First-principles data

Within DFT-r2SCAN, C1 Fe3 Mo3(111) surface (space group Fd-3m) is found to have a surface energy per unit area of 2.45 J m⁻².

Within DFT-r2SCAN, In1 Na1 Te2 (space group I4/mcm) is found to have a formation energy of -0.75 eV/atom.

N3 O1 Sc4 (space group Cmmm) (spin-unpolarized) was studied in DFT-r2SCAN, where its volume equals 11.2 Å3/atom.

Within DFT-r2SCAN, Hg7 Nd2 (space group P-3m1) is found to have a volume of 24.5 Å3/atom.

Within a hydrogen-like model (on r2SCAN+rVV10's band mass), interstitial Li in Cd2ZnSe3 (space group Imm2) (remark: a hydrogen-like estimate) is found to have a depth of the defect donor level below the conduction band edge (DD-RSH-CAM functional) of 0.02 eV and a DD-RSH-CAM energy separation between the deepest defect level and the nearer of the VBM and CBM of 0.02 eV.

Re2 Ta1 W1 (space group Fm-3m) was studied in DFT-r2SCAN, where its ρ equals 19.45 g cm⁻³, its energy relative to competing phases equals 46 meV per atom, its cohesive energy equals 7.97 eV/atom and its electronic density of states at the Fermi level N(EF) equals 0.52 per eV per atom.

Ag16Cu8PdP7Se32 (space group P1) was studied in DFT-r2SCAN, where its formation energy equals -0.15 eV/atom.

Within DFT-r2SCAN, Mg15 Nb32 O96 Zn1 (space group C2) is found to have a ρ of 5.02 g cm⁻³, an energy relative to competing phases of 0 meV per atom and a cohesive energy of 6.48 eV/atom.